{"formula": "cubic ZnSe", "case": "Ni at the Zn position (Ni_{Zn}), under the most favorable growth conditions for the defect", "xc": "r²SCAN with HSE06 band edges", "remark": "further charges may be stable", "formation energy (charge +1, Fermi level at VBM) [eV]": 0.19, "formation energy (charge 0, Fermi level at VBM) [eV]": 0.45, "formation energy (charge -1, Fermi level at VBM) [eV]": 2.28, "formation energy (charge -2, Fermi level at VBM) [eV]": 5.45}
{"formula": "C", "sg": "Fd-3m", "case": "In migration by the vacancy mechanism, diamond-cubic, on C's site, paired with a vacancy of C, charge +1", "xc": "r2SCAN", "remark": "At the highest saddle the closed shell isn't the lowest electronic state", "migration barrier in all three dimensions [eV]": 11.16}